Simulation summary

| compound | space group | system | functional | remark | formation enthalpy [eV] |
|---|---|---|---|---|---|
| Sc₄BiSe₃ | Pmmm, orthorhombic | neutral interstitial H atom (Hᵢ), 32-atom cell, μi = μi(pure element) | r2SCAN+SOC | doubtful: it includes the strain energy of another functional's geometry | 0.2 |
| SrCaIr₂Si₂ | P4mm, tetragonal | neutral Ca vacancy (V_{Ca}), 24-atom cell, μi = μi(pure element) | optB88-vdW | doubtful: it includes the strain energy of another functional's geometry | 2.3 |
| Pd5SnTe2 | - | neutral Pd-on-Sn antisite in a sheet, 32-atom cell, from the pure elements | r2SCAN+D3(BJ) | doubtful | 2.2 |
| AgGaBr₂I₂ | P1, triclinic | neutral Ag-on-I antisite defect (Ag_{I}) (site 2 of 2), 30-atom cell, μi = μi(pure element) | SOGGA | doubtful: it includes the strain energy of another functional's geometry | 2.3 |
| SnGeSi₄ | P-3m1, trigonal | neutral Si-on-Sn antisite defect (Si_{Sn}), 36-atom cell, μi = μi(pure element) | PET-OMat-S (machine-learned potential) | - | -0.6 |
| Ba₃CaSe₄ | P4/mmm, tetragonal | neutral Ba vacancy (V_{Ba}) (site 1 of 2), 32-atom cell, μi = μi(pure element) | HSE06 | doubtful: it includes the strain energy of another functional's geometry | 7.7 |
| HfZr3Se8 | R-3m | neutral Hf-on-Zr antisite, 24-atom cell, from the pure elements | rev-vdW-DF2 | doubtful: it includes the strain energy of another functional's geometry | -0.1 |
| InGaAs₂ | P-4m2, tetragonal | neutral Ga-on-In antisite defect (Ga_{In}), 32-atom cell, μi = μi(pure element) | PET-OMat-S (machine-learned potential) | - | -0.2 |
| Sr₂PtNiO₆ | R-3, rhombohedral | neutral O vacancy (V_{O}), 40-atom cell, μi = μi(pure element) | PBEsol | - | 1.3 |
| LaAu₂Ge₂ | P4/nmm, tetragonal | neutral interstitial O atom (Oᵢ), 40-atom cell, μi = μi(pure element) | SevenNet-l3i5 (machine-learned potential) | - | -2.2 |
| HfGe | Fm-3m, cubic | neutral interstitial O atom (Oᵢ), 32-atom supercell, Ge-rich conditions | PBEsol | - | -1.5 |
| TiGaAl | I41/amd | neutral Al vacancy, 24-atom cell, from the pure elements | HSE06 | doubtful: it includes the strain energy of another functional's geometry | 2.1 |
| CaY₃Si₈ | P-4m2, tetragonal | neutral Si vacancy (V_{Si}) (site 1 of 4), 24-atom cell, μi = μi(pure element) | PBEsol | doubtful | -0.7 |
| TiCuAl | P-6m2, hexagonal | neutral Al-on-Cu antisite defect (Al_{Cu}), 36-atom cell, μi = μi(pure element) | SOGGA11 | doubtful: it includes the strain energy of another functional's geometry | -0.3 |
| Ca₂RhZn₃ | R-3m, rhombohedral | neutral Ca vacancy (V_{Ca}), 24-atom cell, μi = μi(pure element) | r2SCAN | - | 1.1 |
| NaLaSe₂ | R-3m, rhombohedral | neutral Se vacancy (V_{Se}), 52-atom cell, μi = μi(pure element) | MACE-MPA-0 (machine-learned potential) | - | 4.0 |
| Hf₃Zr₃TiN₈ | R-3m, rhombohedral | neutral Ti-on-Hf antisite defect (Ti_{Hf}), 30-atom cell, μi = μi(pure element) | r2SCAN | doubtful | 0.5 |
| NbMo₅ | C2/m, monoclinic | neutral Mo vacancy (V_{Mo}) (site 3 of 3), 36-atom supercell, Nb-rich conditions | r2SCAN | - | 3.7 |
| Y₂Nb₂C₃ | P-1, triclinic | neutral Nb self-interstitial (Nbᵢ), 35-atom cell, μi = μi(pure element) | r2SCAN | - | 4.9 |
| In₂AlP₂As | Cm, monoclinic | neutral interstitial O atom (Oᵢ), 36-atom cell, μi = μi(pure element) | r2SCAN | - | -2.3 |
| La₆Al₂O | Fm-3m, cubic | neutral Al vacancy (V_{Al}), 36-atom cell, μi = μi(pure element) | HSE06 | doubtful: it includes the strain energy of another functional's geometry | 2.8 |
| BeZn₃S₂Se₂ | Cmm2, orthorhombic | neutral Se vacancy (V_{Se}), 32-atom cell, μi = μi(pure element) | PBEsol | - | 3.2 |
| PtNi₂Sn₄ | R-3m, rhombohedral | neutral Sn vacancy (V_{Sn}) (10-fold site), 28-atom cell, μi = μi(pure element) | PBEsol | - | 1.6 |
| Hf₄AuS₈ | I-4m2, tetragonal | neutral S vacancy (V_{S}) (4-fold site), 26-atom cell, μi = μi(pure element) | HSE06 | doubtful: it includes the strain energy of another functional's geometry | 1.8 |